CsCl-type RuTi by r²SCAN => near-Fermi-level density of states (DOS, window half-width ≈ 0.2 eV) 0.240 states/eV per atom, mean Fermi velocity ⟨vF⟩ 6.701 10⁵ m/s
Sr2ScNbO6 in Amm2, -3% biaxial strain in the (010) plane by WC (remark: doubtful) => mh* (harmonic average over directions) 0.777 m_e
MoTaS2Se2 in P3m1 by PW91 => near-Fermi-level density of states (DOS, window half-width ≈ 0.2 eV) 0.430 states/eV per atom
ordered Cd0.5Zn0.5Se0.5Te0.5 in P3m1 by PBE => E_f -0.52 eV/atom
BeCd2HgTe4 in Pm, +1.5% biaxial strain in the (010) plane, other dimensions held by PBE0@PBE => computed bandgap energy 1.81 eV
Mg7ZnO8 in P2/m, +3% biaxial strain in the (010) plane, other dimensions held by PBE => average nearest-neighbor distance 2.158 Å, shortest center-to-vertex distance in the O coordination polyhedron 2.145 Å, longest O bond length in the first coordination shell 2.224 Å
2H-gallium monosulfide, biaxially strained by +2% in the (0001) plane, cell otherwise fixed by PBE+D3(BJ) => frequency of the lowest Γ-point optical mode (negative values denote imaginary frequencies) 21.30 cm-1
ordered Hg0.5Zn0.5S0.5Te0.5 in R3m by LDA => mean atomic volume 25.7 Å3/atom